Relaxed structures from a DFT study of Mg on Al's site next to a vacancy of O in Al2O3 (C2/m)

They can include metastable forms and reference structures, such as a clean host or a free molecule. Learned potentials proposed many of the starting structures, and made any amorphous part.

A periodic cell (Al75MgO113, charge +1), relaxed in HSE06:
189
Lattice="1.3653 11.6324 -5.4461 -10.4372 5.8162 -5.4461 3.1706 7.2702 10.8922" pbc="T T T"
Al -8.404 17.445 -9.285
O -8.035 11.623 -7.575
O -8.012 14.534 -7.581
O -7.996 17.45 -7.579
Al -5.192 15.995 -7.053
Al -5.181 13.08 -7.04
O -4.262 11.61 -6.767
O -4.257 14.54 -6.772
Al -2.42 14.517 -6.464
Al -8.342 10.171 -6.433
Al -2.434 11.639 -6.379
Al -8.318 13.084 -6.442
Al -8.309 15.999 -6.45
O -6.507 10.175 -5.797
O -0.589 11.608 -5.798
O -6.49 13.087 -5.817
O -6.491 15.993 -5.812
O -6.494 18.911 -5.798
O -8.477 8.712 -5.091
O -8.48 11.651 -5.085
O -2.601 13.061 -5.09
O -8.485 14.539 -5.086
O -2.627 16.036 -5.098
O -2.587 10.165 -5.044
Al -0.74 10.173 -4.452
Al -6.652 14.546 -4.452
Al -6.647 5.809 -4.447
Al -6.656 8.721 -4.449
Al -6.655 11.638 -4.45
Al -0.748 13.064 -4.443
Al -6.654 17.457 -4.448
Al -6.662 20.355 -4.445
O -4.815 8.721 -4.117
O 1.104 10.17 -4.132
O -4.819 11.642 -4.125
O 1.105 13.085 -4.129
O -4.816 14.541 -4.12
O -4.819 17.466 -4.115
Al -3.884 7.264 -3.816
Al -3.895 10.185 -3.832
Al -3.873 13.094 -3.829
Al -3.889 15.999 -3.849
O -6.954 4.349 -3.316
O -6.964 7.267 -3.319
O -1.057 8.716 -3.334
O -6.966 10.18 -3.313
O -1.054 11.607 -3.313
O -6.966 13.095 -3.316
O -1.116 14.435 -3.287
O -6.965 16.003 -3.319
O -6.978 18.914 -3.309
O -3.455 4.365 -2.123
O -3.5 7.282 -2.102
O -9.322 8.698 -2.13
O -3.504 10.204 -2.131
O -3.492 13.098 -2.12
O -3.452 16.017 -2.141
O -3.438 18.896 -2.13
Al -0.611 8.758 -1.661
Al -0.67 5.826 -1.601
Al -6.581 7.274 -1.611
Al -6.565 10.192 -1.612
Al -0.648 11.666 -1.615
Al -6.554 13.099 -1.615
Al -0.674 14.577 -1.628
Al -6.566 16.005 -1.614
Al -6.563 18.903 -1.607
Al -6.572 21.806 -1.613
O 0.307 16.014 -1.352
O 0.235 4.352 -1.299
O -5.638 5.828 -1.319
O 0.268 7.285 -1.31
O -5.646 8.731 -1.304
O 0.294 10.209 -1.33
O -5.634 11.643 -1.306
O 0.282 13.119 -1.309
O -5.626 14.555 -1.319
O -5.62 17.455 -1.324
O -5.62 20.358 -1.338
Al -3.805 5.806 -0.962
Al -3.817 8.764 -1.029
Al -3.791 11.656 -0.995
Al 2.114 13.079 -0.995
Al -3.782 14.556 -1.003
Al -3.771 17.45 -1.008
Al -3.779 20.355 -0.992
O -1.979 2.761 -0.46
Al -0.218 17.443 -0.5
O -1.942 8.811 -0.448
O -7.859 10.204 -0.355
O -1.952 11.659 -0.37
O -7.857 13.078 -0.359
O -1.95 5.934 -0.322
O -1.95 14.577 -0.346
O -1.964 17.444 -0.259
O -3.902 7.269 0.429
O -3.938 10.186 0.364
O 1.96 11.64 0.364
O -3.937 13.104 0.374
O 1.959 14.558 0.359
O -3.969 15.995 0.373
O -3.964 18.899 0.373
O -3.931 21.79 0.365
Al -2.035 7.469 0.759
Mg -2.052 4.231 0.878
Al -2.109 10.243 0.984
Al -7.969 11.632 0.979
Al -2.106 13.11 0.988
Al -2.193 16.001 1.042
Al -2.189 18.891 1.038
O -0.225 16.113 1.239
O -0.229 18.773 1.222
O -0.307 7.264 1.346
O -6.183 8.74 1.334
O -0.274 10.193 1.303
O -6.161 11.632 1.334
O -0.271 13.111 1.316
O -6.194 14.521 1.323
O -6.201 17.442 1.317
O -6.177 20.353 1.317
O -0.197 4.374 1.397
Al 0.685 2.901 1.615
Al 0.69 5.824 1.628
Al -5.251 7.284 1.621
Al 0.659 8.738 1.594
Al -5.223 10.179 1.617
Al 0.664 11.65 1.6
Al -5.226 13.09 1.617
Al 0.655 14.568 1.585
Al -5.276 15.987 1.61
Al -5.267 18.891 1.614
Al -5.232 21.803 1.603
Al 0.826 17.448 1.791
O -2.396 8.714 2.07
O -2.421 11.653 2.128
O -2.393 14.557 2.145
O 3.428 16.021 2.121
O -2.383 20.34 2.135
O -2.464 17.446 2.179
O 1.135 5.835 3.322
O 1.08 8.74 3.29
O -4.811 10.17 3.319
O 1.046 11.636 3.309
O -4.816 13.08 3.316
O 1.022 14.568 3.302
O -4.86 15.992 3.311
O 0.998 20.295 3.276
O 1.109 17.436 3.443
Al -2.045 8.659 3.794
Al -2.026 11.608 3.837
Al -2.017 14.528 3.858
Al -2.043 17.438 3.873
O -1.062 7.235 4.083
O -1.109 10.132 4.095
O -6.988 11.621 4.109
O -1.095 13.068 4.131
O -6.981 14.51 4.096
O -1.088 15.993 4.13
Al 0.797 4.331 4.388
Al 0.795 7.305 4.396
Al 0.735 10.183 4.437
Al 0.74 13.085 4.44
Al -5.149 14.531 4.45
Al -5.144 11.63 4.451
Al 0.738 15.97 4.521
O -3.307 8.685 5.084
O 2.569 10.174 5.068
O -3.315 11.617 5.084
O 2.567 13.088 5.072
O -3.318 14.536 5.083
O 2.583 15.968 5.088
O 0.476 5.818 5.754
O 0.585 8.708 5.786
O 0.582 11.623 5.804
O -5.303 13.072 5.808
O 0.58 14.531 5.821
Al 2.408 8.719 6.433
Al -3.467 10.175 6.434
Al 2.403 11.625 6.435
Al 2.425 14.53 6.438
O -1.63 10.163 6.753
O -1.636 13.077 6.778
Al -0.723 8.693 7.013
Al -0.699 11.623 7.063
O 2.055 7.237 7.564
O 2.099 10.162 7.558
O 2.103 13.083 7.581
Al 2.495 7.253 9.281
Al 2.512 10.143 9.259

A periodic cell (Al75MgO113, charge -1), relaxed in HSE06:
189
Lattice="1.3653 11.6324 -5.4461 -10.4372 5.8162 -5.4461 3.1706 7.2702 10.8922" pbc="T T T"
Al -8.407 14.563 -9.279
Al -8.411 17.503 -9.282
O -8.02 11.628 -7.576
O -8.003 14.543 -7.574
O -8.007 17.453 -7.574
Al -5.2 13.08 -7.062
Al -5.191 15.994 -7.058
O -4.27 11.623 -6.77
O -4.269 14.531 -6.79
Al -8.33 10.181 -6.425
Al -8.325 13.084 -6.433
Al -2.421 14.547 -6.437
Al -8.319 15.996 -6.441
O -6.492 10.176 -5.814
O -0.591 11.613 -5.813
O -6.489 13.087 -5.816
O -6.487 15.995 -5.812
O -6.491 18.905 -5.807
O -2.673 15.995 -5.154
O -8.476 8.718 -5.092
O -2.584 10.17 -5.077
O -8.475 11.64 -5.091
O -2.594 13.063 -5.085
O -8.476 14.538 -5.081
Al -6.653 5.817 -4.453
Al -6.663 8.726 -4.454
Al -0.741 10.185 -4.453
Al -6.66 11.636 -4.452
Al -6.648 14.539 -4.453
Al -6.647 17.45 -4.451
Al -0.743 13.102 -4.448
Al -6.651 20.358 -4.449
O -4.818 8.727 -4.135
O 1.106 10.207 -4.126
O -4.816 11.632 -4.123
O 1.109 13.151 -4.125
O -4.815 14.535 -4.12
O -4.815 17.457 -4.117
Al -3.876 15.995 -3.855
Al -3.886 7.272 -3.84
Al -3.882 10.178 -3.836
Al -3.873 13.085 -3.834
O -6.96 4.36 -3.322
O -6.959 7.271 -3.322
O -1.052 8.729 -3.319
O -6.965 10.181 -3.318
O -1.046 11.621 -3.32
O -6.961 13.09 -3.316
O -1.093 14.44 -3.262
O -6.96 15.995 -3.317
O -6.965 18.905 -3.313
O -6.962 21.812 -3.311
O -3.462 4.362 -2.149
O -3.499 7.28 -2.14
O -3.485 10.178 -2.13
O -3.496 13.078 -2.122
O -3.488 15.993 -2.136
O -3.493 18.91 -2.123
Al -0.671 2.897 -1.603
Al -0.67 5.833 -1.604
Al -6.568 7.275 -1.615
Al -0.66 8.73 -1.609
Al -6.574 10.181 -1.611
Al -0.656 11.636 -1.615
Al -6.566 13.087 -1.611
Al -0.657 14.526 -1.6
Al -6.561 15.994 -1.612
Al -0.658 17.466 -1.601
Al -6.56 18.904 -1.61
Al -6.563 21.813 -1.607
O 0.244 4.365 -1.266
O -5.637 5.825 -1.341
O 0.283 7.282 -1.333
O -5.639 8.731 -1.321
O 0.279 10.182 -1.321
O -5.638 11.632 -1.315
O 0.284 13.076 -1.286
O -5.632 14.54 -1.316
O 0.269 15.996 -1.33
O -5.631 17.449 -1.316
O -5.63 20.36 -1.317
Al -3.787 5.809 -0.992
Al -3.793 8.719 -0.993
Al -3.793 11.628 -0.991
Al 2.118 13.088 -0.996
Al -3.787 14.539 -1.001
Al -3.786 17.447 -1.002
Al -3.789 20.36 -0.993
O -1.97 2.819 -0.408
O -1.97 5.907 -0.409
O -1.955 8.745 -0.371
O -7.858 10.181 -0.357
O -1.954 11.634 -0.37
O -7.857 13.089 -0.361
O -1.958 14.538 -0.357
O -1.96 17.447 -0.358
O -3.959 7.295 0.36
O -3.947 10.186 0.367
O 1.964 11.627 0.371
O -3.945 13.084 0.371
O 1.957 14.543 0.379
O -3.947 15.993 0.365
O -3.947 18.904 0.368
O -3.944 21.814 0.365
Mg -2.126 4.363 1.003
Al -2.107 7.257 0.995
Al -2.103 10.173 0.986
Al -8.018 11.633 0.998
Al -2.112 13.083 0.993
Al -2.117 15.99 0.993
Al -2.119 18.896 0.993
O -0.256 7.207 1.32
O -6.177 8.728 1.328
O -0.259 10.151 1.32
O -6.176 11.635 1.326
O -0.271 13.074 1.333
O -6.172 14.542 1.319
O -0.274 15.987 1.322
O -6.173 17.455 1.321
O -0.281 18.895 1.324
O -6.168 20.372 1.318
Al 0.624 3.059 1.609
Al 0.626 5.667 1.609
Al -5.234 7.272 1.611
Al 0.662 8.671 1.608
Al -5.24 10.18 1.61
Al 0.665 11.612 1.608
Al -5.239 13.089 1.613
Al 0.661 14.532 1.615
Al -5.241 15.999 1.609
Al 0.658 17.444 1.616
Al -5.242 18.912 1.612
O -2.411 8.739 2.123
O -2.418 11.629 2.125
O -2.427 14.537 2.131
O -2.431 17.441 2.13
O -2.43 20.35 2.122
O -2.459 5.92 2.183
O 1.059 2.905 3.332
O 1.058 5.822 3.333
O 1.062 8.721 3.317
O -4.842 10.182 3.317
O 1.063 11.629 3.317
O -4.836 13.089 3.317
O 1.06 14.54 3.322
O -4.851 16.003 3.315
O 1.056 17.444 3.321
O 1.04 20.345 3.308
Al -2.024 8.723 3.829
Al -2.026 11.63 3.832
Al -2.027 14.536 3.836
Al -2.032 17.442 3.837
O -1.09 10.179 4.125
O -6.992 11.633 4.124
O -1.09 13.083 4.123
O -6.985 14.533 4.113
O -1.093 15.989 4.122
O -1.083 7.284 4.159
Al 0.751 10.174 4.448
Al 0.748 4.363 4.45
Al 0.751 7.269 4.45
Al -5.153 11.638 4.453
Al 0.751 13.084 4.452
Al -5.156 14.549 4.458
Al 0.747 15.996 4.458
Al 0.744 18.907 4.457
O -3.323 8.724 5.073
O 2.581 10.18 5.077
O -3.322 11.631 5.074
O 2.581 13.089 5.078
O -3.32 14.537 5.075
O 2.581 15.993 5.082
O 0.591 5.815 5.826
O 0.595 8.73 5.819
O 0.595 11.634 5.81
O -5.308 13.089 5.811
O 0.59 14.539 5.816
Al 2.423 8.726 6.444
Al -3.48 10.176 6.438
Al 2.424 11.635 6.442
Al 2.426 14.545 6.443
O -1.641 10.176 6.755
O -1.641 13.083 6.754
Al -0.705 11.63 7.049
Al -0.711 8.719 7.052
O 2.11 7.272 7.578
O 2.126 10.183 7.574
O 2.127 13.089 7.573
Al 2.506 7.27 9.286

A periodic cell (Al75MgO113, charge +1), relaxed in DD-r2SCAN (33.2% exact exchange):
189
Lattice="1.3586 11.5454 -5.41 -10.3475 5.7727 -5.41 3.1359 7.2159 10.82" pbc="T T T"
Al -8.325 17.314 -9.224
O -7.957 11.536 -7.526
O -7.935 14.425 -7.531
O -7.92 17.319 -7.529
Al -5.136 12.983 -6.994
Al -5.147 15.876 -7.007
O -4.221 11.524 -6.724
O -4.215 14.431 -6.729
Al -8.267 10.095 -6.391
Al -8.244 12.986 -6.4
Al -2.393 14.409 -6.42
Al -8.235 15.879 -6.407
Al -2.408 11.552 -6.336
O -6.447 10.099 -5.757
O -0.578 11.521 -5.758
O -6.431 12.989 -5.776
O -6.431 15.874 -5.771
O -6.435 18.77 -5.758
O -8.404 8.647 -5.06
O -8.407 11.564 -5.054
O -2.576 12.963 -5.059
O -8.413 14.431 -5.055
O -2.602 15.915 -5.066
O -2.563 10.089 -5.013
Al -6.59 5.765 -4.418
Al -6.599 8.655 -4.42
Al -0.732 10.096 -4.422
Al -6.598 11.551 -4.421
Al -0.739 12.967 -4.415
Al -6.594 14.437 -4.423
Al -6.597 17.326 -4.419
Al -6.606 20.204 -4.417
O -4.773 8.655 -4.087
O 1.097 10.093 -4.103
O -4.777 11.555 -4.095
O 1.098 12.986 -4.101
O -4.774 14.432 -4.091
O -4.778 17.335 -4.086
Al -3.845 7.21 -3.79
Al -3.856 10.109 -3.806
Al -3.834 12.995 -3.803
Al -3.851 15.878 -3.824
O -6.899 4.317 -3.294
O -6.908 7.212 -3.296
O -1.05 8.65 -3.311
O -6.91 10.104 -3.291
O -1.048 11.521 -3.292
O -6.911 12.997 -3.294
O -1.11 14.326 -3.266
O -6.91 15.883 -3.297
O -6.923 18.773 -3.287
O -3.42 4.333 -2.109
O -3.464 7.227 -2.089
O -9.239 8.632 -2.118
O -3.469 10.127 -2.116
O -3.457 12.999 -2.106
O -3.418 15.897 -2.127
O -3.404 18.756 -2.118
Al -0.666 5.782 -1.59
Al -6.528 7.219 -1.6
Al -0.609 8.692 -1.648
Al -6.512 10.116 -1.601
Al -0.644 11.58 -1.605
Al -6.501 13.001 -1.605
Al -0.671 14.47 -1.619
Al -6.513 15.886 -1.603
Al -6.511 18.762 -1.596
Al -6.52 21.643 -1.603
O 0.237 4.32 -1.294
O -5.589 5.785 -1.312
O 0.268 7.23 -1.304
O -5.597 8.665 -1.297
O 0.293 10.132 -1.323
O -5.586 11.556 -1.299
O 0.281 13.022 -1.304
O -5.578 14.446 -1.312
O 0.307 15.894 -1.344
O -5.57 17.325 -1.317
O -5.573 20.206 -1.332
Al -3.771 5.763 -0.956
Al -3.783 8.698 -1.021
Al -3.758 11.569 -0.988
Al 2.098 12.981 -0.988
Al -3.749 14.447 -0.995
Al -3.735 17.32 -1.001
Al -3.746 20.203 -0.985
O -1.96 2.742 -0.453
Al -0.21 17.312 -0.492
O -1.925 8.744 -0.441
O -7.794 10.127 -0.352
O -1.935 11.572 -0.366
O -7.791 12.98 -0.356
O -1.933 5.889 -0.317
O -1.932 14.469 -0.342
O -1.945 17.314 -0.258
O -3.873 7.216 0.423
O -3.907 10.111 0.36
O 1.942 11.553 0.359
O -3.906 13.006 0.37
O 1.942 14.45 0.354
O -3.937 15.875 0.369
O -3.932 18.758 0.368
O -3.901 21.627 0.36
Al -2.021 7.411 0.759
Mg -2.039 4.202 0.876
Al -2.093 10.165 0.976
Al -7.907 11.545 0.97
Al -2.091 13.011 0.981
Al -2.174 15.881 1.033
Al -2.17 18.751 1.029
O -0.222 15.995 1.23
O -0.226 18.632 1.215
O -0.305 7.211 1.338
O -6.136 8.676 1.327
O -0.273 10.117 1.295
O -6.114 11.546 1.327
O -0.27 13.013 1.308
O -6.146 14.413 1.316
O -6.152 17.311 1.31
O -6.128 20.2 1.31
O -0.197 4.341 1.387
Al 0.68 2.878 1.602
Al 0.685 5.781 1.616
Al -5.208 7.23 1.609
Al 0.656 8.673 1.583
Al -5.179 10.104 1.606
Al 0.66 11.563 1.589
Al -5.182 12.992 1.606
Al 0.651 14.459 1.574
Al -5.231 15.868 1.598
Al -5.222 18.749 1.602
Al -5.187 21.64 1.592
Al 0.826 17.318 1.78
O -2.383 8.649 2.057
O -2.407 11.566 2.114
O -2.378 14.448 2.131
O 3.391 15.903 2.106
O -2.369 20.188 2.121
O -2.446 17.316 2.162
O 1.128 5.791 3.298
O 1.074 8.676 3.268
O -4.77 10.094 3.296
O 1.039 11.549 3.286
O -4.774 12.982 3.294
O 1.016 14.459 3.279
O -4.817 15.872 3.288
O 0.993 20.144 3.254
O 1.101 17.305 3.42
Al -2.035 8.593 3.768
Al -2.015 11.521 3.812
Al -2.007 14.419 3.832
Al -2.031 17.307 3.846
O -1.055 7.182 4.056
O -1.103 10.056 4.066
O -6.934 11.534 4.079
O -1.088 12.97 4.102
O -6.926 14.401 4.066
O -1.082 15.873 4.101
Al 0.789 4.298 4.357
Al 0.787 7.251 4.365
Al 0.726 10.108 4.408
Al -5.105 11.543 4.422
Al 0.732 12.988 4.411
Al -5.109 14.423 4.42
Al 0.729 15.851 4.492
O 2.546 10.098 5.037
O 2.544 12.99 5.04
O -3.283 8.621 5.053
O -3.29 11.531 5.052
O -3.294 14.427 5.051
O 2.559 15.849 5.056
O 0.465 5.775 5.712
O 0.574 8.643 5.745
O 0.572 11.536 5.763
O -5.266 12.975 5.767
O 0.57 14.422 5.78
Al 2.382 8.654 6.39
Al -3.445 10.099 6.391
Al 2.377 11.539 6.392
Al 2.399 14.421 6.395
O -1.623 10.088 6.71
O -1.629 12.979 6.734
Al -0.72 8.629 6.966
Al -0.696 11.536 7.016
O 2.026 7.182 7.514
O 2.07 10.086 7.509
O 2.075 12.985 7.531
Al 2.464 7.2 9.219
Al 2.482 10.069 9.198

A periodic cell (Al75MgO113, charge -1), relaxed in DD-r2SCAN (33.2% exact exchange):
189
Lattice="1.3586 11.5454 -5.41 -10.3475 5.7727 -5.41 3.1359 7.2159 10.82" pbc="T T T"
Al -8.329 14.454 -9.217
Al -8.333 17.372 -9.22
O -7.943 11.542 -7.526
O -7.928 14.435 -7.524
O -7.931 17.322 -7.524
Al -5.154 12.982 -7.015
Al -5.145 15.874 -7.011
O -4.229 11.536 -6.727
O -4.228 14.422 -6.747
Al -8.256 10.105 -6.383
Al -8.251 12.986 -6.389
Al -2.394 14.439 -6.393
Al -8.245 15.876 -6.397
O -6.434 10.1 -5.773
O -0.581 11.527 -5.772
O -6.431 12.989 -5.774
O -6.428 15.876 -5.771
O -6.432 18.764 -5.766
O -8.405 8.652 -5.059
O -8.403 11.554 -5.058
O -2.571 12.965 -5.053
O -2.647 15.876 -5.12
O -2.56 10.094 -5.045
O -8.404 14.43 -5.049
Al -6.596 5.773 -4.423
Al -6.607 8.661 -4.424
Al -0.733 10.109 -4.424
Al -6.603 11.549 -4.422
Al -0.736 13.004 -4.419
Al -6.591 14.431 -4.423
Al -6.59 17.32 -4.422
Al -6.594 20.206 -4.419
O -4.776 8.661 -4.105
O 1.098 10.13 -4.096
O -4.775 11.545 -4.094
O 1.101 13.052 -4.095
O -4.773 14.427 -4.09
O -4.773 17.326 -4.087
Al -3.849 7.217 -3.815
Al -3.845 10.102 -3.811
Al -3.835 12.987 -3.808
Al -3.836 15.875 -3.827
O -6.906 4.327 -3.299
O -6.904 7.216 -3.299
O -1.045 8.663 -3.296
O -6.91 10.105 -3.295
O -1.04 11.534 -3.297
O -6.905 12.992 -3.293
O -6.905 15.876 -3.294
O -6.91 18.763 -3.291
O -6.907 21.649 -3.289
O -1.089 14.332 -3.24
O -3.428 4.329 -2.135
O -3.464 7.226 -2.126
O -3.451 10.102 -2.116
O -3.462 12.98 -2.108
O -3.454 15.874 -2.12
O -3.46 18.769 -2.108
Al -0.667 2.876 -1.594
Al -0.666 5.789 -1.595
Al -6.516 7.221 -1.604
Al -0.657 8.665 -1.598
Al -6.522 10.105 -1.6
Al -0.653 11.549 -1.604
Al -6.515 12.989 -1.599
Al -0.655 14.418 -1.589
Al -6.51 15.875 -1.601
Al -0.655 17.334 -1.59
Al -6.509 18.763 -1.599
Al -6.512 21.65 -1.596
O 0.246 4.332 -1.266
O -5.588 5.781 -1.334
O 0.282 7.227 -1.326
O -5.591 8.666 -1.314
O 0.278 10.106 -1.314
O -5.59 11.545 -1.308
O 0.283 12.979 -1.28
O -5.584 14.431 -1.308
O 0.268 15.876 -1.32
O -5.583 17.318 -1.309
O -5.583 20.208 -1.31
Al -3.754 5.765 -0.984
Al -3.76 8.654 -0.986
Al -3.761 11.541 -0.984
Al 2.102 12.991 -0.989
Al -3.755 14.43 -0.993
Al -3.754 17.317 -0.994
Al -3.757 20.208 -0.985
O -1.951 2.799 -0.402
O -1.951 5.861 -0.404
O -1.938 8.679 -0.366
O -7.793 10.105 -0.353
O -1.937 11.547 -0.365
O -7.792 12.991 -0.356
O -1.941 14.429 -0.352
O -1.943 17.317 -0.353
O -3.928 7.24 0.355
O -3.917 10.11 0.362
O 1.946 11.541 0.366
O -3.915 12.986 0.367
O 1.94 14.434 0.374
O -3.917 15.873 0.361
O -3.917 18.762 0.365
O -3.914 21.651 0.361
Mg -2.109 4.331 0.996
Al -2.093 7.203 0.988
Al -2.089 10.097 0.979
Al -7.955 11.546 0.991
Al -2.097 12.985 0.986
Al -2.102 15.871 0.987
Al -2.104 18.755 0.986
O -0.257 7.154 1.314
O -6.129 8.662 1.321
O -0.26 10.075 1.314
O -6.128 11.548 1.32
O -0.271 12.977 1.325
O -6.125 14.434 1.313
O -0.275 15.868 1.316
O -6.125 17.325 1.314
O -0.28 18.754 1.317
O -6.12 20.22 1.311
Al 0.621 3.033 1.599
Al 0.622 5.627 1.599
Al -5.189 7.218 1.601
Al 0.658 8.607 1.598
Al -5.195 10.104 1.6
Al 0.661 11.525 1.598
Al -5.196 12.991 1.603
Al 0.657 14.423 1.604
Al -5.197 15.879 1.599
Al 0.654 17.314 1.605
Al -5.198 18.771 1.601
O -2.399 8.673 2.11
O -2.405 11.542 2.112
O -2.414 14.428 2.118
O -2.418 17.311 2.117
O -2.417 20.198 2.109
O -2.448 5.875 2.169
O 1.053 2.882 3.31
O 1.052 5.778 3.31
O 1.055 8.656 3.295
O -4.801 10.106 3.295
O 1.055 11.542 3.294
O -4.795 12.991 3.295
O 1.052 14.431 3.299
O -4.808 15.883 3.293
O 1.049 17.314 3.299
O 1.033 20.193 3.286
Al -2.014 8.657 3.804
Al -2.016 11.542 3.807
Al -2.017 14.427 3.811
Al -2.022 17.312 3.812
O -1.078 7.229 4.128
O -1.084 10.102 4.096
O -6.938 11.546 4.095
O -1.084 12.985 4.094
O -6.931 14.425 4.084
O -1.087 15.87 4.094
Al 0.739 4.33 4.422
Al 0.741 7.214 4.421
Al 0.742 10.098 4.419
Al -5.114 11.551 4.424
Al 0.741 12.986 4.423
Al -5.117 14.44 4.43
Al 0.737 15.876 4.429
Al 0.735 18.766 4.428
O -3.3 8.659 5.042
O 2.557 10.104 5.046
O -3.298 11.544 5.043
O 2.557 12.991 5.047
O -3.296 14.428 5.044
O 2.556 15.874 5.05
O 0.58 5.771 5.785
O 0.583 8.664 5.778
O 0.583 11.547 5.77
O -5.272 12.991 5.771
O 0.579 14.431 5.775
Al 2.396 8.66 6.4
Al -3.458 10.1 6.396
Al 2.398 11.548 6.399
Al 2.399 14.437 6.4
O -1.634 10.1 6.713
O -1.634 12.985 6.711
Al -0.708 8.654 7.006
Al -0.703 11.543 7.003
O 2.082 7.217 7.529
O 2.096 10.106 7.524
O 2.098 12.992 7.522
Al 2.475 7.217 9.224

A periodic cell (Al75MgO113, charge +1), relaxed in r2SCAN:
189
Lattice="1.3651 11.64 -5.4524 -10.4439 5.82 -5.4524 3.1743 7.275 10.9047" pbc="T T T"
Al -8.409 17.456 -9.297
O -8.035 11.631 -7.585
O -8.013 14.543 -7.591
O -7.998 17.461 -7.589
Al -5.198 16.006 -7.061
Al -5.187 13.09 -7.048
O -4.264 11.619 -6.777
O -4.258 14.55 -6.781
Al -8.322 13.092 -6.451
Al -2.42 14.528 -6.472
Al -8.314 16.009 -6.459
Al -8.346 10.178 -6.443
O -6.51 10.182 -5.802
O -0.59 11.616 -5.804
O -6.493 13.095 -5.821
O -6.494 16.004 -5.817
O -6.498 18.923 -5.803
O -8.483 8.718 -5.099
O -2.589 10.172 -5.053
O -8.485 11.659 -5.093
O -2.603 13.07 -5.098
O -8.491 14.549 -5.093
O -2.63 16.046 -5.106
Al -6.652 5.813 -4.45
Al -6.661 8.726 -4.452
Al -0.742 10.179 -4.455
Al -6.66 11.646 -4.453
Al -6.656 14.555 -4.456
Al -6.659 17.468 -4.452
Al -0.75 13.074 -4.448
Al -6.667 20.369 -4.449
O -4.819 8.727 -4.12
O 1.102 10.176 -4.135
O -4.823 11.65 -4.128
O 1.103 13.093 -4.133
O -4.82 14.551 -4.123
O -4.824 17.477 -4.118
Al -3.889 16.009 -3.854
Al -3.884 7.269 -3.821
Al -3.895 10.192 -3.837
Al -3.874 13.102 -3.834
O -6.962 4.353 -3.318
O -6.971 7.272 -3.321
O -1.062 8.722 -3.336
O -6.973 10.187 -3.316
O -1.059 11.615 -3.317
O -6.973 13.103 -3.319
O -1.122 14.445 -3.29
O -6.973 16.013 -3.322
O -6.986 18.926 -3.311
O -3.453 4.369 -2.127
O -3.498 7.286 -2.107
O -9.324 8.703 -2.135
O -3.5 10.21 -2.135
O -3.49 13.106 -2.124
O -3.45 16.027 -2.144
O -3.436 18.909 -2.134
Al -0.614 8.763 -1.661
Al -0.671 5.829 -1.602
Al -6.585 7.278 -1.612
Al -6.569 10.199 -1.613
Al -0.65 11.673 -1.617
Al -6.558 13.107 -1.617
Al -0.677 14.586 -1.631
Al -6.57 16.016 -1.615
Al -6.568 18.915 -1.608
Al -6.576 21.821 -1.614
O 0.308 16.023 -1.358
O 0.239 4.355 -1.304
O -5.64 5.832 -1.321
O 0.27 7.289 -1.315
O -5.646 8.736 -1.307
O 0.295 10.214 -1.333
O -5.635 11.65 -1.309
O 0.283 13.127 -1.313
O -5.627 14.565 -1.322
O -5.621 17.466 -1.326
O -5.622 20.371 -1.341
Al -3.806 5.81 -0.965
Al -3.817 8.77 -1.032
Al -3.791 11.664 -0.998
Al 2.116 13.088 -0.998
Al -3.783 14.565 -1.005
Al -3.771 17.461 -1.01
Al -3.78 20.368 -0.994
O -1.979 2.766 -0.457
Al -0.222 17.454 -0.511
O -1.943 8.815 -0.445
O -7.862 10.21 -0.355
O -1.952 11.666 -0.369
O -7.86 13.086 -0.359
O -1.95 5.936 -0.321
O -1.95 14.586 -0.345
O -1.965 17.455 -0.26
O -3.906 7.273 0.427
O -3.94 10.193 0.363
O 1.961 11.648 0.362
O -3.939 13.112 0.372
O 1.96 14.568 0.357
O -3.971 16.005 0.372
O -3.967 18.912 0.372
O -3.934 21.805 0.364
Al -2.037 7.471 0.765
Mg -2.056 4.238 0.884
Al -2.11 10.249 0.986
Al -7.975 11.639 0.981
Al -2.108 13.118 0.99
Al -2.194 16.011 1.045
Al -2.191 18.905 1.041
O -0.228 16.121 1.242
O -0.232 18.789 1.226
O -0.306 7.269 1.347
O -6.187 8.745 1.336
O -0.274 10.2 1.305
O -6.165 11.64 1.336
O -0.272 13.119 1.318
O -6.197 14.531 1.326
O -6.205 17.454 1.32
O -6.181 20.366 1.32
O -0.199 4.376 1.396
Al 0.685 2.902 1.615
Al 0.691 5.827 1.628
Al -5.252 7.288 1.622
Al 0.662 8.744 1.596
Al -5.224 10.186 1.618
Al 0.666 11.657 1.602
Al -5.228 13.098 1.618
Al 0.658 14.576 1.587
Al -5.276 15.998 1.611
Al -5.268 18.904 1.615
Al -5.233 21.817 1.604
Al 0.824 17.46 1.789
O -2.401 8.72 2.074
O -2.426 11.66 2.131
O -2.399 14.565 2.149
O 3.429 16.031 2.124
O -2.39 20.355 2.14
O -2.467 17.458 2.181
O 1.139 5.838 3.323
O 1.085 8.747 3.293
O -4.81 10.177 3.321
O 1.052 11.644 3.311
O -4.814 13.089 3.319
O 1.028 14.577 3.305
O -4.856 16.003 3.313
O 1.005 20.31 3.279
O 1.112 17.447 3.443
Al -2.048 8.666 3.798
Al -2.027 11.616 3.842
Al -2.019 14.538 3.863
Al -2.043 17.45 3.877
O -1.061 7.242 4.084
O -1.108 10.14 4.098
O -6.99 11.629 4.113
O -1.093 13.076 4.134
O -6.983 14.52 4.1
O -1.087 16.003 4.133
Al 0.801 4.334 4.391
Al 0.799 7.31 4.399
Al 0.737 10.19 4.441
Al 0.742 13.094 4.444
Al -5.145 11.638 4.455
Al -5.15 14.541 4.453
Al 0.74 15.981 4.523
Al 0.739 18.922 4.516
O -3.308 8.692 5.092
O 2.573 10.181 5.076
O -3.315 11.626 5.091
O 2.571 13.097 5.08
O -3.318 14.546 5.091
O 2.586 15.979 5.094
O 0.479 5.822 5.759
O 0.586 8.714 5.791
O 0.583 11.631 5.809
O -5.305 13.081 5.813
O 0.582 14.541 5.826
Al 2.411 8.725 6.442
Al -3.468 10.182 6.443
Al 2.405 11.633 6.445
Al 2.427 14.54 6.447
O -1.63 10.171 6.763
O -1.637 13.086 6.786
Al -0.72 8.7 7.021
Al -0.697 11.631 7.071
O 2.057 7.243 7.574
O 2.097 10.169 7.569
O 2.102 13.092 7.591
Al 2.498 7.259 9.292
Al 2.514 10.151 9.271
